Simulation summary

Formula, Space group, System, Functional, Remark, Surface energy per unit area [J m⁻²]
VWCr2(110), "Fm-3m, no. 225", film thickness 6.2 Å, PBEsol, -, 3.55
Mg8Ag2In(010), "Imm2, no. 44", film thickness 21.3 Å, HISS, doubtful: it includes the strain energy of another functional's geometry, 0.75
BaGa2Si2(110), "Cmcm, no. 63", film thickness 11.9 Å, SevenNet-l3i5 (machine-learned potential), -, 0.59
Ti3Ir, Immm, "(010) surface, 6.6 Å film", r²SCAN+SOC, doubtful: it includes the strain energy of another functional's geometry, 2.28
Mg6AgAl, I4/mmm, "(100) surface, 6.7 Å film", SG4, doubtful: it includes the strain energy of another functional's geometry, 0.89
TlGeSbBr6(11-20), "P312, no. 149", film thickness 7.1 Å, N12, doubtful: it includes the strain energy of another functional's geometry, 0.02
Hf2ZrNbN3(11-20), "R3m, no. 160", film thickness 7.9 Å, LDA, doubtful: it includes the strain energy of another functional's geometry, 2.74
Hf2Sb, I4/mmm, "(001) surface, 14.2 Å film", PET-OMat-S (machine-learned potential), -, 1.94
ZrCuGa(010), "Pnma, no. 62", film thickness 6.2 Å, PBEsol, -, 2.00
L12 Fe3Ga(311), "Pm-3m, no. 221", film thickness 6.5 Å, r²SCAN, -, 2.29
LiCrSe2(11-20), "R-3m, no. 166", film thickness 7.3 Å, HISS, doubtful: it includes the strain energy of another functional's geometry, 0.85
C14 Laves phase ScTc2(10-10), "P63/mmc, no. 194", film thickness 4.5 Å, r²SCAN, -, 2.40
TiTa2Ge3Si3(001), "C2, no. 5", film thickness 13.3 Å, r²SCAN, -, 2.27
DyVO4(110), "I41/amd, no. 141", film thickness 5.0 Å, HSE06, doubtful: it includes the strain energy of another functional's geometry, 0.62
CsHgBrI2(010), "P21/m, no. 11", film thickness 6.7 Å, PBEsol, -, 0.05
NbGaF6, Fm-3m, "(001) surface, 13.4 Å film", PBEsol, -, 0.04
Nb2CoNi3(10-10), "P63/mmc, no. 194", film thickness 4.1 Å, SevenNet-l3i5 (machine-learned potential), -, 1.76
Sn2Zr3Se8(110), "C2/m, no. 12", film thickness 6.7 Å, r²SCAN, -, 0.38
Zr2TiRh3, Immm, "(001) surface, 21.9 Å film", PET-OMat-S (machine-learned potential), -, 1.33
Cu2Sn3(0001), "P63/mmc, no. 194", film thickness 12.6 Å, BEEF-vdW, -, 0.59
Ta2Nb2Mn(101), "I4/mmm, no. 139", film thickness 12.4 Å, PET-OMat-S (machine-learned potential), -, 2.50
Fe2Ir(110), "C2/m, no. 12", film thickness 7.9 Å, SevenNet-0 (machine-learned potential), -, 2.80
YScSn(001), "P4/nmm, no. 129", film thickness 8.1 Å, r²SCAN, -, 0.75
Rb2NaMnO4, P21/m, "(010) surface, 11.9 Å film", CHGNet 0.3.0 (machine-learned potential), -, 0.24